Simulation summary

## Mn7Sb10O18Br8 [No. 2]
r²SCAN+U+rVV10 results
intralayer electron effective mass: 1.5 m₀
density-of-states mass of conduction electrons: 3.6 m₀
effective conduction band density of states (300 K): 1.7e+20 cm^-3
E(next same-spin CB) − E(lowest CB): 0.01 eV
effective hole mass: 37 m₀
in-plane hole effective mass: 33 m₀

## Ag2SbBr5 [Cm]
r²SCAN+rVV10 results
intralayer electron effective mass: 0.66 m₀
density-of-states mass of conduction electrons: 0.85 m₀
effective conduction band density of states (300 K): 2e+19 cm^-3
energy separation to the next conduction band: 0.73 eV
effective hole mass: 2.1 m₀
in-plane hole effective mass: 1.6 m₀

## ZrTe2S6 [No. 12]
r²SCAN+rVV10 results
intralayer electron effective mass: 0.37 m₀
density-of-states mass of conduction electrons: 1.7 m₀
effective conduction band density of states (300 K): 5.7e+19 cm^-3
energy separation to the next conduction band: 0.07 eV
effective hole mass: 0.50 m₀
in-plane hole effective mass: 0.34 m₀

## AgVP2S6 [No. 13]
r²SCAN+rVV10 results
intralayer electron effective mass: 7.1 m₀
density-of-states mass of conduction electrons: 3.9 m₀
effective conduction band density of states (300 K): 1.9e+20 cm^-3
E(next same-spin CB) − E(lowest CB): 1.04 eV
effective hole mass: 2.6 m₀
in-plane hole effective mass: 2.6 m₀

## CdAsCl [P21/m]
r²SCAN+rVV10 results
intralayer electron effective mass: 0.23 m₀
density-of-states mass of conduction electrons: 0.43 m₀
effective conduction band density of states (300 K): 7.1e+18 cm^-3
energy separation to the next conduction band: 1.09 eV
effective hole mass: 0.66 m₀
in-plane hole effective mass: 0.66 m₀

## Mn(C4H4N2)2(SeCN)2 [No. 12]
r²SCAN+rVV10 results
intralayer electron effective mass: 2.8 m₀
density-of-states mass of conduction electrons: 4.4 m₀
effective conduction band density of states (300 K): 2.3e+20 cm^-3
E(next same-spin CB) − E(lowest CB): 0.17 eV
effective hole mass: 6.7 m₀
in-plane hole effective mass: 35 m₀

## MnV2Br6 [No. 12]
r²SCAN+U+rVV10 results
intralayer electron effective mass: 1.4 m₀
density-of-states mass of conduction electrons: 3.6 m₀
effective conduction band density of states (300 K): 1.7e+20 cm^-3
E(next same-spin CB) − E(lowest CB): 0.10 eV
effective hole mass: 7.0 m₀
in-plane hole effective mass: 5.8 m₀

## MnS2 [No. 12]
r²SCAN+rVV10 results
intralayer electron effective mass: 0.81 m₀
density-of-states mass of conduction electrons: 4.2 m₀
effective conduction band density of states (300 K): 2.2e+20 cm^-3
E(next same-spin CB) − E(lowest CB): 0.09 eV
effective hole mass: 0.56 m₀
in-plane hole effective mass: 0.39 m₀